Simulation summary

Calculations on the (001) ThCrS3 surface [Pnma] (8.8 Å film) with r2SCAN (remark: not the ground state) yield a magnetization M of 0.8 μ_B/atom.
With r2SCAN, we obtain for the (100) PuOBr surface [P4/nmm] (6.1 Å film) a magnetization M of 1.7 μ_B/atom.
With PBEsol, we obtain for the (11-20) RbNdO2 surface [R-3m] (3.6 Å film) a magnetization M of 0.8 μ_B/atom.
Calculations on Fe6PtNi2 [C2/m] with PBEsol yield a magnetization M of 1.9 μ_B/atom.
With vdW-DF2, we obtain for VCrFe10Pd4 [Cmmm] (remark: doubtful) a magnetization M of 1.2 μ_B/atom.
With r2SCAN, we obtain for the (110) surface of Hf5MnRh4 [P4/mmm] (9.0 Å film) a magnetization M of 0.3 μ_B/atom.
With HSE06, we obtain for the (100) AgMnO2 surface [C2/m] (10.7 Å film) (remark: not the ground state) a magnetization M of 1.0 μ_B/atom.
Calculations on MgVO3 [Cmcm] with r2SCAN+rVV10 yield a magnetization M of 0.2 μ_B/atom.
With PBEsol, we obtain for L12 Fe3Ni a magnetization M of 1.5 μ_B/atom.
Calculations on Mn2Co4SiGe [P4/mmm] with r2SCAN yield a magnetization M of 1.2 μ_B/atom.
With mBEEF, we obtain for ScCrAs2 [R-3m] a magnetization M of 0.7 μ_B/atom.
Calculations on a (110)-oriented slab of CoTi2Se4 (about 10 Å thick) with PBEsol yield a magnetization M of 0.1 μ_B/atom.
Calculations on the (10-10) Fe7Co2 surface [P-3m1] (13.7 Å film) with HSE06 yield a magnetization M of 2.6 μ_B/atom.
With LDA, we obtain for the (110) RhNi4 surface [I4/m] (11.9 Å film) a magnetization M of 0.7 μ_B/atom.
Calculations on Mn3FeNi2 [P4/mmm] with r2SCAN (remark: doubtful: it relaxed to a cell whose proportions differ from the given one's by over 8%) yield a magnetization M of 2.6 μ_B/atom.
With HSE06, we obtain for a (100)-oriented slab of Ta4WC5 (about 14 Å thick ({211} on the underlying cubic axes), with V for the outermost Ta) a magnetization M of 0.1 μ_B/atom.
Calculations on a (11-20)-oriented slab of La4N2O (about 9 Å thick (on the ordered crystal's own axes), with Gd for the outermost La) with HSEsol yield a magnetization M of 1.7 μ_B/atom.
With HSE06, we obtain for CuAuO2 [P6_3/mmc] a magnetization M of 0.5 μ_B/atom.
With HSE06+D3(BJ), we obtain for a two-dimensional structure of TiVSn2S8 [P2/m] (1 layer) a magnetization M of 0.1 μ_B/atom.
Calculations on the (110) Fe3Co2Pt4Ni surface [Pmm2] (4.3 Å film) with PBEsol yield a magnetization M of 1.5 μ_B/atom.
In the lab, CoFe (Pm-3m) shows a saturation moment per atom of 2.35 μB (CsCl type (B2), atomically ordered). Calculations on CoFe [Pm-3m] with LDA yield a magnetization M of 2.1 μ_B/atom.
Calculations on the (110) surface of CoPt2 [I4/mmm] (5.7 Å film) with HSE03 yield a magnetization M of 1.0 μ_B/atom.
Calculations on Fe12Si3Ge [Pm-3m] with PBEsol yield a magnetization M of 1.2 μ_B/atom.
Calculations on the (110) CrIr surface [P4/mmm] (13.1 Å film) with r2SCAN (remark: doubtful: the cells may be in different spin or electronic states, so their differences needn't come from the stated change) yield a magnetization M of 1.2 μ_B/atom.